DFT results

When K₃Tl(TeO₃)₂(10-12) surface (space group P-3) is calculated with r2SCAN meta-GGA, the E_surf is 0.2 J/m2.
When the (001) surface of calcium hafnium ruthenium boride (CaHfRu₆B₄) (space group Pmmm) is calculated with RPBE (remark: on the CaRu side of (001), next to Ca and Ru), the dissociation barrier of adsorbed N₂ (RPBE) is 1.32 eV, the RPBE energy barrier for dissociative chemisorption of N₂(g) is 0.20 eV, the final-state energy E_FS for N₂ dissociation (adjacent fragments, RPBE) is -0.51 eV and the N₂ dissociation TS energy (RPBE) is 0.198 eV.
We ran r2SCAN meta-GGA on intermetallic SrPdCu (space group Pnma) and found that its formation energy is -0.3 eV atom⁻¹.
When ordered InAs₀.₅P₀.₅(110) surface (space group I-42d) is calculated with r2SCAN+rVV10, the E_surf is 0.8 J/m2.
When the (100) surface of NdZn (space group Pm-3m) is calculated with r2SCAN meta-GGA, the E_surf is 1.2 J/m2.
When CaTiAsTe (space group R3m) is calculated with r2SCAN meta-GGA, the formation energy is -1.2 eV atom⁻¹.
When cadmium zinc manganese telluride (Cd₈Zn₂₃MnTe₃₂) (space group P-42m) is calculated with HSE06 hybrid DFT, the calculated energy band gap is 2.0 eV.
When SrLaZnRuO6 (space group Pc) is calculated with HSE06 hybrid DFT, the calculated direct band gap is 2.79 eV.
We ran DFT (PBEsol) on tantalum chromium carbide (Ta₂Cr₂C₃) (space group C2/m) and found that its formation energy is -0.5 eV atom⁻¹.
When MgSn(BO3)2 (space group R-3) is calculated with r2SCAN+U, the modulus of rigidity is 91 GPa and the Young's modulus E is 228 GPa.
We ran r2SCAN meta-GGA on radium tin oxide (Ra₃SnO₄) (space group Pmn2₁) and found that its formation energy is -2.3 eV atom⁻¹.
We ran r2SCAN meta-GGA on LiLa(CN₂)₂ (space group P2₁/m) and found that its hole polaron level above the VBM is 1.12 eV and its hole self-trapping energy is 0.36 eV.
We ran r2SCAN meta-GGA on the (111) surface of ZrTi4N (space group C2/c) and found that its E_surf is 2.2 J/m2.
When Ca3Pd6Sb5 (space group Pmmn) is calculated with r2SCAN meta-GGA, the B_0 is 81 GPa.
When Mg₃Co₃(AsO₄)₄ (space group P2₁/c) is calculated with r2SCAN+U, the B_0 is 69 GPa.
We ran r2SCAN+rVV10 on olivine-type Mg₂SiS₄ and found that its total magnetic moment per atom is 0.0 μB per atom.
When HoAu₃(NO₂)₄(NO₃)₁₆(001) surface (space group P-1) is calculated with r2SCAN+rVV10, the E_surf is 0.2 J/m2.
When intermetallic Tm₂Cu₂Pb (space group Cmmm) is calculated with r2SCAN meta-GGA, the H₂O adsorption energy (r2SCAN) is -0.98 eV, the NH₃ adsorption energy (r2SCAN) is -1.01 eV and the r²SCAN relative adsorption energy ΔΔE_ads(H₂O − NH₃) is 0.026 eV.
We ran r2SCAN+rVV10 on Sr₄GeAs₄(211) surface (space group P-43n) (remark: may be polar) and found that its E_surf is 1.0 J/m2.
When intermetallic NiIn₃ (space group P4₂/mnm) is calculated with r2SCAN+rVV10, the B_0 is 75 GPa.
When vanadium gallium bismuth phosphide (VGa₁₅Bi₈P₈) (space group C2) is calculated with r2SCAN+rVV10, the B_0 is 63 GPa.
We ran r2SCAN+D4 on Bi₂AsS₂ (space group C2/m) and found that its exfoliation energy is 35.5 meV/Å².
We ran r2SCAN meta-GGA on Ga2Al2TiO8 (space group C2/m) and found that its calculated energy band gap is 3.0 eV.
When DyAsTe(101) surface (space group Pnma) is calculated with HSE06, as a correction to r2SCAN+rVV10 (remark: 4f levels left out), the HSE06 E_vac − E_VBM at the most stable surface is 4.29 eV and the HSE06 electron affinity is 3.70 eV.
We ran B3LYP on Zn₁₆O₁₅N (space group Cm) and found that its formation energy is -1.5 eV atom⁻¹.
We ran HSE06 hybrid DFT on cesium scandium selenide (Cs₃ScSe₃) (space group C2/m) and found that its calculated direct band gap is 3.22 eV and its calculated band gap with SOC is 3.15 eV.
We ran r2SCAN meta-GGA on PbTiTeO₆ (space group P-31c) and found that its formation energy is -1.9 eV atom⁻¹.
When intermetallic Sr₂Pt₅Cu₅ (space group Pmmm) is calculated with r2SCAN meta-GGA, the cell volume per atom is 17 Å^3/atom.
We ran G0W0 from r2SCAN, with the vacuum from r2SCAN on double perovskite tricalcium tellurate(001) surface (remark: from the mean of two faces 0.9 eV apart; about 1.5 eV less on a face of like energy) and found that its electron affinity from one-shot GW is 0.96 eV and its ionisation energy of the most stable surface (G₀W₀) is 7.29 eV.
When the (100) surface of barium lanthanum zinc telluride (BaLaZnTe₃) (space group Pnma) is calculated with r2SCAN+rVV10, the E_surf is 0.5 J/m2.
When intermetallic LuPtIn (space group P-62m) is calculated with r2SCAN meta-GGA, the modulus of rigidity is 40 GPa and the Young's modulus E is 108 GPa.
When the (01-12) surface of Hf3Co8Ga (space group R-3m) is calculated with r2SCAN meta-GGA, the E_surf is 2.3 J/m2.